Calculated properties

| Compound | Symmetry | System | Functional | Result | measured |
|---|---|---|---|---|---|
| Tl3AlSn4 | Cmmm | - | DFT-PBEsol | volume 26 Å³ per atom | - |
| Cu5Ni3 | P4mm | - | EAM (force field) | volume 12 Å³ per atom | - |
| MnFe3Pd3Ni | Pmm2 | at 2 GPa | DFT-PBEsol | volume 13 Å³ per atom | - |
| hcp Ni | P6_3/mmc | -3% biaxial strain in the (10-10) plane, other dimensions held | DFT-r2SCAN | density of states within about 0.2 eV of the Fermi level 1.695 states/eV per atom; mean Fermi velocity 2.315 10⁵ m/s; spin polarisation near the Fermi level -83.52 %; largest spin moment on one atom 0.723 μB; energy relative to the unstrained cell 34.19 meV/atom; mean in-plane stress, positive in tension -17.34 GPa | unstrained Ni (fcc, Fm-3m): ordered moment = 0.6 μB (for Ni, 0 K, neutron diffraction) |